Calculated properties

## Cm$_{3}$O$_{3}$(BO$_{3}$) in C2/m, No. 12
r2SCAN+rVV10 results
average volume per atom: 13.8 Å3/atom

## ordered Ba$_{0.5}$Sr$_{0.5}$I$_{2}$ in P2/m, No. 10
r²SCAN results
high-frequency dielectric constant ε$_{∞}$ (r2SCAN): 3.17